Simulation summary

According to r²SCAN, SrCu3O4 (space group Pm-3n, cubic) has a power reflection coefficient at 589 nm of 20.50 %, a refractive index at 589 nm of 1.646, an imaginary part of the refractive index at 589 nm of 1.132, a refractive index at 193 nm of 1.325 and an imaginary part of the refractive index at 193 nm of 0.912. At the GGA-PBEsol level, Si5Ge4Sn (space group Imm2) shows an atomic volume of 22 Å^3/atom. According to HSE12, FeNi7B4 (space group Cmm2) (+4.5% shear strain between [001] and [010]) has a near-Fermi-level density of states (DOS, window half-width ≈ 0.4 eV) of 0.202 states/eV per atom, a degree of spin polarisation around E_F of -11.94 % and a maximum local spin moment of 3.132 μ_B. According to GGA-PBEsol, Al2Ga2P3As (space group P3m1, trigonal) has an enthalpy of formation of -0.4 eV atom⁻¹.